Simulation summary

Crystal  Symmetry  System  Method  Remark  Surface energy σ [J/m2]
InAu2Sb(110)  No. 123  thickness t = 11.2 Å  HSE06  doubtful: it includes the strain energy of another functional's geometry  0.34
InGa4As4Sb  Cm  (010) surface, 8.2 Å film  LDA  doubtful: it includes the strain energy of another functional's geometry  0.72
ZrPt7Ge2(100)  No. 139  thickness t = 6.0 Å  PBEsol  -  1.98
Sr2IrO3  Immm  (100) surface, 5.5 Å film  HSE06  doubtful: it includes the strain energy of another functional's geometry  1.36
VWMoRu(110)  No. 216  thickness t = 6.5 Å  PBEsol  -  3.08
SrAgCu(100)  No. 119  thickness t = 8.5 Å  HISS  doubtful: it includes the strain energy of another functional's geometry  0.71
ordered Cd0.4Hg0.4Zn0.2S(100)  No. 119  thickness t = 6.1 Å  PBEsol  -  0.40
Sb2Se3(010)  No. 11  thickness t = 4.0 Å  LDA  doubtful: it includes the strain energy of another functional's geometry  0.27